Calculated properties

formula	space group	case	theory	result
PtNbTa$_2$	Fm$\bar{3}$m	-	DFT-HSE06	near-Fermi-level density of states (DOS, window half-width ≈ 0.2 eV) 0.729 states/eV per atom; Fermi velocity averaged over the Fermi surface 4.175 10⁵ m/s
CuScY	P4/nmm	-	rMS-RPBEl	near-Fermi-level density of states (DOS, window half-width ≈ 0.2 eV) 1.238 states/eV per atom
Zn$_2$CaP	Cm	lattice parameters set to CaAu$_2$P values	DFT (LDA)	near-Fermi-level density of states (DOS, window half-width ≈ 0.2 eV) 0.383 states/eV per atom; Fermi velocity averaged over the Fermi surface 5.360 10⁵ m/s; direction-averaged Drude plasma frequency 4.017 eV; direction-averaged resistivity scaling figure of merit (ρ$_{0λ}$) 18.68 10⁻¹⁶ Ω m²
NiRuP	P$\bar{6}$2m	-	DFT-HSE06	near-Fermi-level density of states (DOS, window half-width ≈ 0.2 eV) 0.561 states/eV per atom
Al$_2$Sc$_6$CN	Fm$\bar{3}$m	uniaxial strain ε = +1.2% along [111]	r²SCAN+rVV10	near-Fermi-level density of states (DOS, window half-width ≈ 0.2 eV) 0.316 states/eV per atom; strain-induced change in total energy 1.630 meV/atom; σ (uniaxial, tension positive) 2.545 GPa
SiGe$_4$C	P3m1	uniaxial strain ε = +1.5% along [1$\bar{1}$00]	DFT-PBEsol	near-Fermi-level density of states (DOS, window half-width ≈ 0.2 eV) 0.093 states/eV per atom; strain-induced change in total energy 1.659 meV/atom; σ (uniaxial, tension positive) 1.913 GPa
TiIr5P	P4/mmm	on the lattice of TiPt5P	vdW-DF-C09	near-Fermi-level density of states (DOS, window half-width ≈ 0.2 eV) 0.577 states/eV per atom
Mo$_2$V$_3$	R$\bar{3}$m	uniaxial strain ε = -0.75% along [0001]	WC	near-Fermi-level density of states (DOS, window half-width ≈ 0.2 eV) 0.878 states/eV per atom